Computed values

With DLPNO-CCSD(T)/CBS//B3LYP-D4 plus ωB97M-V/SMD solvation, we obtain for the aqueous cleavage of the Si-O bond of Si(CH3)3-OH (a cluster model of a low-k organosilicate) by OH⁻ (3 further explicit waters, etchant at 1 mol/L, associative path) (remark: this method missed its lab check; the change with temperature is unreliable) a log10 of the per-bond transition state theory rate in s⁻¹ at 80 °C in 1 M etchant of -0.4.